LuLa$_{15}$Ba$_{8}$O$_{32}$(10$\bar{1}$1) [R$\bar{3}$m, No. 166] by r2SCAN (remark: may be polar) → surface energy γ 1.04 J/m²
TaInMg$_{2}$O$_{6}$(01$\bar{1}$5) [R3, No. 146] by r2SCAN (remark: may be polar) → surface energy γ 1.60 J/m²
Al$_{7}$FeSi$_{8}$O$_{28}$(1$\bar{1}$1) [P1, No. 1] by r2SCAN → surface energy γ 1.10 J/m²
λ-Fe$_{2}$W(10$\bar{1}$1) by r2SCAN → surface energy γ 2.90 J/m²
Ag2BeSiSe4 [I-4], (101) slab by r2SCAN+rVV10 → surface energy γ 0.51 J/m²
Zn$_{15}$Ir(20$\bar{2}$1) [P$\bar{6}$m2, No. 187] by r2SCAN → surface energy γ 0.94 J/m²
Ni$_{27}$TiSi$_{26}$(110) [Pm$\bar{3}$m, No. 221], without spin polarization by r2SCAN → surface energy γ 0.60 J/m²
GaNi$_{3}$Mn(110) [C2/c, No. 15] by r2SCAN → surface energy γ 2.00 J/m²
Dy4RuTe [Pnma], (103) slab by r2SCAN → surface energy γ 0.84 J/m²
Ga$_{2}$ZnNi$_{5}$(010) [Cmmm, No. 65], without spin polarization by r2SCAN → surface energy γ 2.06 J/m²
Zr$_{9}$C$_{4}$O$_{2}$(310) [C2/m, No. 12] by r2SCAN → surface energy γ 1.67 J/m²
Ga$_{8}$PdSc$_{2}$(101) [P4/mmm, No. 123] by r2SCAN → surface energy γ 1.02 J/m²
Ho3AlN [Pm-3m], (310) surface by r2SCAN → surface energy γ 1.52 J/m²
Ga$_{2}$Mo(010) [Cmcm, No. 63] by r2SCAN → surface energy γ 1.40 J/m²
In$_{2}$AsTe$_{3}$(103) [Immm, No. 71] by RPBE → surface energy γ 0.04 J/m²
Nb$_{2}$Hf$_{3}$As$_{3}$(10$\bar{1}$0) [P6$_{3}$/mcm, No. 193] by r2SCAN → surface energy γ 1.32 J/m²
Zn$_{2}$Zr$_{4}$N(111) [Fd$\bar{3}$m, No. 227] by r2SCAN+rVV10 → surface energy γ 2.10 J/m²
B2 AlOs(100) by r2SCAN+rVV10 → surface energy γ 3.22 J/m²
AlVNb$_{2}$B$_{8}$(0001) [P6/mmm, No. 191] by r2SCAN → surface energy γ 1.36 J/m²
Be8HgCd7Si16As32 [I-4], (102) surface by r2SCAN → surface energy γ 0.75 J/m²
YB$_{4}$(201) [P4/mbm, No. 127] by r2SCAN → surface energy γ 2.15 J/m²
MoTa$_{5}$(110) [P4/mmm, No. 123] by r2SCAN+rVV10 → surface energy γ 2.94 J/m²
La4BiTe3 [I4/mmm], (001) surface by r2SCAN+rVV10 → surface energy γ 0.62 J/m²
Pd$_{3}$Zr(221) [Pm$\bar{3}$m, No. 221] by r2SCAN → surface energy γ 1.86 J/m²
ordered Mg$_{0.25}$Cd$_{0.75}$S(100) [P$\bar{4}$m2, No. 115] by r2SCAN → surface energy γ 0.52 J/m²
BaLiSb(20$\bar{2}$1) [P6$_{3}$/mmc, No. 194] by r2SCAN+rVV10 (remark: may be polar) → surface energy γ 0.72 J/m²
BiAg$_{3}$Te$_{4}$(01$\bar{1}$) [P$\bar{1}$, No. 2] by r2SCAN+rVV10 (remark: perhaps lowered by a distortion) → surface energy γ 0.43 J/m²
Sn$_{4}$Rh$_{4}$Sr$_{3}$(100) [I$\bar{4}$3m, No. 217] by r2SCAN → surface energy γ 1.15 J/m²
La3Ir2 [R-3], (10-11) surface by PBEsol → surface energy γ 0.84 J/m²
GaCo$_{4}$Fe$_{7}$(001) [Cmmm, No. 65] by r2SCAN → surface energy γ 2.45 J/m²
Cr$_{2}$MgSe$_{4}$(310) [Fd$\bar{3}$m, No. 227] by r2SCAN (remark: may be polar) → surface energy γ 0.74 J/m²
AgZr$_{3}$N(130) [Cmcm, No. 63] by r2SCAN → surface energy γ 1.76 J/m²